Ca2Pb (Pnma), temperature: 600, carriers: electrons, doping: 19
functional: r²SCAN
electron drift mobility along the second-best axis at T = 600 K from AMSET: 36 cm²/(V s)
Fröhlich scattering fraction for electrons in the impurity-free crystal at 600 K: 92 %
intrinsic electron–polar-phonon scattering rate at 600 K: 81.4 per ps
μ_n from AMSET at 600 K and 10¹⁹ electrons/cm³: 41 cm²/(V s)
σ (AMSET, n_e = 10¹⁹ cm⁻³, T = 600 K): 88 S/cm
conduction-band deformation potential: 1.8 eV

KSnSb (P63mc), temperature: 600, carriers: electrons, doping: 19
functional: r²SCAN
electron drift mobility along the second-best axis at T = 600 K from AMSET: 117 cm²/(V s)
Fröhlich scattering fraction for electrons in the impurity-free crystal at 600 K: 84 %
intrinsic electron–polar-phonon scattering rate at 600 K: 57.8 per ps
μ_n from AMSET at 600 K and 10¹⁹ electrons/cm³: 78 cm²/(V s)
σ (AMSET, n_e = 10¹⁹ cm⁻³, T = 600 K): 125 S/cm
(S²σ)_max along the best-performing axis (n-type, T = 600 K, AMSET): 51.1 μW/(cm K²)